Calculated properties

formula  space group  experimental value  theory  result
Yb₃Ga₈  #71  -  r²SCAN  bare plasma frequency ωpl 3.60 eV; √⟨v_F²⟩ 4.24 ×10⁵ m/s; electrical resistivity times electron MFP 17.4 ×10⁻¹⁶ Ω m²; smallest intraband plasma frequency 2.26 eV; largest intraband plasma frequency 4.22 eV; product of resistivity and electron mean free path along the most favourable axis 11.7 ×10⁻¹⁶ Ω m²
Sb₄S₃  #166  -  r2SCAN+rVV10  bare plasma frequency ωpl 1.18 eV; √⟨v_F²⟩ 3.92 ×10⁵ m/s; electrical resistivity times electron MFP 145 ×10⁻¹⁶ Ω m²; smallest intraband plasma frequency 0.37 eV; largest intraband plasma frequency 1.42 eV; product of resistivity and electron mean free path along the most favourable axis 101 ×10⁻¹⁶ Ω m²
MoPd₄Pt  #10  -  r²SCAN  bare plasma frequency ωpl 5.19 eV; √⟨v_F²⟩ 4.13 ×10⁵ m/s; electrical resistivity times electron MFP 8.46 ×10⁻¹⁶ Ω m²; smallest intraband plasma frequency 3.22 eV; largest intraband plasma frequency 6.58 eV; product of resistivity and electron mean free path along the most favourable axis 5.36 ×10⁻¹⁶ Ω m²
Rb₃LiTl₂F₉  #164  -  r²SCAN  bare plasma frequency ωpl 1.82 eV; √⟨v_F²⟩ 4.53 ×10⁵ m/s; electrical resistivity times electron MFP 66.7 ×10⁻¹⁶ Ω m²; smallest intraband plasma frequency 0.60 eV; largest intraband plasma frequency 2.19 eV; product of resistivity and electron mean free path along the most favourable axis 46.1 ×10⁻¹⁶ Ω m²
Ca₃Pd₂Zn₂  #57  -  r²SCAN  bare plasma frequency ωpl 2.67 eV; √⟨v_F²⟩ 3.46 ×10⁵ m/s; electrical resistivity times electron MFP 26.1 ×10⁻¹⁶ Ω m²; smallest intraband plasma frequency 2.40 eV; largest intraband plasma frequency 2.85 eV; product of resistivity and electron mean free path along the most favourable axis 22.5 ×10⁻¹⁶ Ω m²
TiPd₆Hg  #123  -  r²SCAN  bare plasma frequency ωpl 4.22 eV; √⟨v_F²⟩ 3.85 ×10⁵ m/s; electrical resistivity times electron MFP 12.6 ×10⁻¹⁶ Ω m²; smallest intraband plasma frequency 2.97 eV; largest intraband plasma frequency 4.72 eV; product of resistivity and electron mean free path along the most favourable axis 10.6 ×10⁻¹⁶ Ω m²
TiTa3Mo  Cm  -  r²SCAN  bare plasma frequency ωpl 4.75 eV; √⟨v_F²⟩ 3.83 ×10⁵ m/s; electrical resistivity times electron MFP 9.05 ×10⁻¹⁶ Ω m²; smallest intraband plasma frequency 4.44 eV; largest intraband plasma frequency 5.01 eV; product of resistivity and electron mean free path along the most favourable axis 8.24 ×10⁻¹⁶ Ω m²
SrPtSn  #189  -  r²SCAN  bare plasma frequency ωpl 3.75 eV; √⟨v_F²⟩ 5.78 ×10⁵ m/s; electrical resistivity times electron MFP 22.2 ×10⁻¹⁶ Ω m²; smallest intraband plasma frequency 3.12 eV; largest intraband plasma frequency 4.02 eV; product of resistivity and electron mean free path along the most favourable axis 20.8 ×10⁻¹⁶ Ω m²
HfTi₂  #63  -  r²SCAN  bare plasma frequency ωpl 3.35 eV; √⟨v_F²⟩ 3.11 ×10⁵ m/s; electrical resistivity times electron MFP 14.8 ×10⁻¹⁶ Ω m²; smallest intraband plasma frequency 2.38 eV; largest intraband plasma frequency 3.80 eV; product of resistivity and electron mean free path along the most favourable axis 11.1 ×10⁻¹⁶ Ω m²
Ba2RhAuZn6  Fm-3m  -  r²SCAN  bare plasma frequency ωpl 2.53 eV; √⟨v_F²⟩ 3.78 ×10⁵ m/s; electrical resistivity times electron MFP 35.1 ×10⁻¹⁶ Ω m²
YAg₃Zn₂  #194  -  r²SCAN  bare plasma frequency ωpl 5.69 eV; √⟨v_F²⟩ 7.34 ×10⁵ m/s; electrical resistivity times electron MFP 11.7 ×10⁻¹⁶ Ω m²; smallest intraband plasma frequency 5.64 eV; largest intraband plasma frequency 5.79 eV; product of resistivity and electron mean free path along the most favourable axis 11.3 ×10⁻¹⁶ Ω m²
YRuZn  Pnma  -  r²SCAN  bare plasma frequency ωpl 3.06 eV; √⟨v_F²⟩ 3.46 ×10⁵ m/s; electrical resistivity times electron MFP 19.8 ×10⁻¹⁶ Ω m²; smallest intraband plasma frequency 2.17 eV; largest intraband plasma frequency 3.53 eV; product of resistivity and electron mean free path along the most favourable axis 15.1 ×10⁻¹⁶ Ω m²
YSn₃  #139  -  r²SCAN  bare plasma frequency ωpl 6.40 eV; √⟨v_F²⟩ 8.44 ×10⁵ m/s; electrical resistivity times electron MFP 10.9 ×10⁻¹⁶ Ω m²; smallest intraband plasma frequency 5.38 eV; largest intraband plasma frequency 6.85 eV; product of resistivity and electron mean free path along the most favourable axis 9.97 ×10⁻¹⁶ Ω m²
Sr₂EuTeO₆  #14  -  r²SCAN  bare plasma frequency ωpl 0.49 eV; √⟨v_F²⟩ 1.38 ×10⁵ m/s; electrical resistivity times electron MFP 457 ×10⁻¹⁶ Ω m²; smallest intraband plasma frequency 0.46 eV; largest intraband plasma frequency 0.51 eV; product of resistivity and electron mean free path along the most favourable axis 388 ×10⁻¹⁶ Ω m²
SrNiPdSn₂  #119  -  r²SCAN  bare plasma frequency ωpl 5.08 eV; √⟨v_F²⟩ 6.21 ×10⁵ m/s; electrical resistivity times electron MFP 12.3 ×10⁻¹⁶ Ω m²; smallest intraband plasma frequency 4.97 eV; largest intraband plasma frequency 5.14 eV; product of resistivity and electron mean free path along the most favourable axis 11.4 ×10⁻¹⁶ Ω m²
CrRhAsO₆  #163  -  r2SCAN+U  bare plasma frequency ωpl 1.51 eV; √⟨v_F²⟩ 1.50 ×10⁵ m/s; electrical resistivity times electron MFP 33.2 ×10⁻¹⁶ Ω m²; smallest intraband plasma frequency 1.28 eV; largest intraband plasma frequency 1.62 eV; product of resistivity and electron mean free path along the most favourable axis 29.4 ×10⁻¹⁶ Ω m²
CaLa2Al9  R-3m  -  r²SCAN  bare plasma frequency ωpl 3.24 eV; √⟨v_F²⟩ 4.16 ×10⁵ m/s; electrical resistivity times electron MFP 21.2 ×10⁻¹⁶ Ω m²; smallest intraband plasma frequency 3.07 eV; largest intraband plasma frequency 3.32 eV; product of resistivity and electron mean free path along the most favourable axis 20.6 ×10⁻¹⁶ Ω m²
CaRuIrSi2  I-4m2  -  r²SCAN  bare plasma frequency ωpl 3.95 eV; √⟨v_F²⟩ 4.44 ×10⁵ m/s; electrical resistivity times electron MFP 15.2 ×10⁻¹⁶ Ω m²; smallest intraband plasma frequency 3.69 eV; largest intraband plasma frequency 4.42 eV; product of resistivity and electron mean free path along the most favourable axis 11.7 ×10⁻¹⁶ Ω m²
Zr3PdS  Cmcm  -  r²SCAN  bare plasma frequency ωpl 3.04 eV; √⟨v_F²⟩ 3.13 ×10⁵ m/s; electrical resistivity times electron MFP 17.9 ×10⁻¹⁶ Ω m²; smallest intraband plasma frequency 2.42 eV; largest intraband plasma frequency 3.78 eV; product of resistivity and electron mean free path along the most favourable axis 13.1 ×10⁻¹⁶ Ω m²
CaIr2P  I41/amd  -  r²SCAN  bare plasma frequency ωpl 1.66 eV; √⟨v_F²⟩ 2.96 ×10⁵ m/s; electrical resistivity times electron MFP 55.3 ×10⁻¹⁶ Ω m²; smallest intraband plasma frequency 1.58 eV; largest intraband plasma frequency 1.82 eV; product of resistivity and electron mean free path along the most favourable axis 50.0 ×10⁻¹⁶ Ω m²
Pd₂Au₂Sn  #74  -  r²SCAN  bare plasma frequency ωpl 6.01 eV; √⟨v_F²⟩ 7.79 ×10⁵ m/s; electrical resistivity times electron MFP 11.3 ×10⁻¹⁶ Ω m²; smallest intraband plasma frequency 5.31 eV; largest intraband plasma frequency 6.81 eV; product of resistivity and electron mean free path along the most favourable axis 9.37 ×10⁻¹⁶ Ω m²
C49 TiSi2  Cmcm  TiSi2 (Fddd): plasma energy 4.2 eV (optical)  r²SCAN  bare plasma frequency ωpl 3.28 eV; √⟨v_F²⟩ 4.83 ×10⁵ m/s; electrical resistivity times electron MFP 23.0 ×10⁻¹⁶ Ω m²; smallest intraband plasma frequency 2.30 eV; largest intraband plasma frequency 3.77 eV; product of resistivity and electron mean free path along the most favourable axis 18.2 ×10⁻¹⁶ Ω m²
Rh₂CrGe  #225  -  r²SCAN  bare plasma frequency ωpl 3.08 eV; √⟨v_F²⟩ 3.26 ×10⁵ m/s; electrical resistivity times electron MFP 18.7 ×10⁻¹⁶ Ω m²; degree of spin polarization of the current 60 %
YZnAl  #12  -  r²SCAN  bare plasma frequency ωpl 3.55 eV; √⟨v_F²⟩ 4.72 ×10⁵ m/s; electrical resistivity times electron MFP 19.6 ×10⁻¹⁶ Ω m²; smallest intraband plasma frequency 3.33 eV; largest intraband plasma frequency 3.92 eV; product of resistivity and electron mean free path along the most favourable axis 16.9 ×10⁻¹⁶ Ω m²
La₂ScPt₃Ga₄  #115  -  r²SCAN  bare plasma frequency ωpl 3.97 eV; √⟨v_F²⟩ 4.60 ×10⁵ m/s; electrical resistivity times electron MFP 15.5 ×10⁻¹⁶ Ω m²; smallest intraband plasma frequency 2.01 eV; largest intraband plasma frequency 4.65 eV; product of resistivity and electron mean free path along the most favourable axis 11.5 ×10⁻¹⁶ Ω m²
Y₂NiZn  #38  -  r²SCAN  bare plasma frequency ωpl 3.37 eV; √⟨v_F²⟩ 3.33 ×10⁵ m/s; electrical resistivity times electron MFP 15.5 ×10⁻¹⁶ Ω m²; smallest intraband plasma frequency 2.89 eV; largest intraband plasma frequency 3.91 eV; product of resistivity and electron mean free path along the most favourable axis 11.9 ×10⁻¹⁶ Ω m²
IrAuSn₂  #164  -  r²SCAN  bare plasma frequency ωpl 6.58 eV; √⟨v_F²⟩ 9.54 ×10⁵ m/s; electrical resistivity times electron MFP 11.0 ×10⁻¹⁶ Ω m²; smallest intraband plasma frequency 4.42 eV; largest intraband plasma frequency 7.43 eV; product of resistivity and electron mean free path along the most favourable axis 8.75 ×10⁻¹⁶ Ω m²
Y₂NiRuAl  #44  -  r²SCAN  bare plasma frequency ωpl 3.29 eV; √⟨v_F²⟩ 3.66 ×10⁵ m/s; electrical resistivity times electron MFP 18.5 ×10⁻¹⁶ Ω m²; smallest intraband plasma frequency 2.34 eV; largest intraband plasma frequency 4.46 eV; product of resistivity and electron mean free path along the most favourable axis 11.6 ×10⁻¹⁶ Ω m²
Ti₅CuZn₂  #139  -  r²SCAN  bare plasma frequency ωpl 2.86 eV; √⟨v_F²⟩ 2.80 ×10⁵ m/s; electrical resistivity times electron MFP 18.9 ×10⁻¹⁶ Ω m²; smallest intraband plasma frequency 1.07 eV; largest intraband plasma frequency 3.42 eV; product of resistivity and electron mean free path along the most favourable axis 13.6 ×10⁻¹⁶ Ω m²
CuP  Cmcm  -  r²SCAN  bare plasma frequency ωpl 5.95 eV; √⟨v_F²⟩ 8.30 ×10⁵ m/s; electrical resistivity times electron MFP 12.2 ×10⁻¹⁶ Ω m²; smallest intraband plasma frequency 5.41 eV; largest intraband plasma frequency 6.59 eV; product of resistivity and electron mean free path along the most favourable axis 10.6 ×10⁻¹⁶ Ω m²
SrLaAg₄  #71  -  r²SCAN  bare plasma frequency ωpl 4.12 eV; √⟨v_F²⟩ 4.57 ×10⁵ m/s; electrical resistivity times electron MFP 15.2 ×10⁻¹⁶ Ω m²; smallest intraband plasma frequency 3.43 eV; largest intraband plasma frequency 4.63 eV; product of resistivity and electron mean free path along the most favourable axis 12.9 ×10⁻¹⁶ Ω m²
Sc₂Zn₂Ga  #127  -  r²SCAN  bare plasma frequency ωpl 3.99 eV; √⟨v_F²⟩ 4.39 ×10⁵ m/s; electrical resistivity times electron MFP 14.5 ×10⁻¹⁶ Ω m²; smallest intraband plasma frequency 3.79 eV; largest intraband plasma frequency 4.08 eV; product of resistivity and electron mean free path along the most favourable axis 13.2 ×10⁻¹⁶ Ω m²